At the r²SCAN level, NbScMg₂O₆ (R3) shows a static dielectric constant of 19.5.

According to GGA-PBEsol, ordered In₀.₂₅Ga₀.₂₅Al₀.₅Sb (P4̄2m) (remark: doubtful) has a mean lattice thermal conductivity at 300 K of 16.18 W/(m K), a lattice thermal conductivity across the c axis at 300 K of 16.31 W/(m K), a lattice thermal conductivity along the c axis at 300 K of 15.92 W/(m K) and a mean lattice thermal conductivity at 300 K with a single isotope of each element of 16.33 W/(m K).

According to AM05, Cs₂GeF₂Cl₄ (I4/mmm) (under 3 GPa) has a calculated band gap of 2.71 eV.

According to TM, ordered In₀.₂Ga₀.₂Al₀.₆Sb (Imm2) has an electron effective mass of 0.11 electron masses.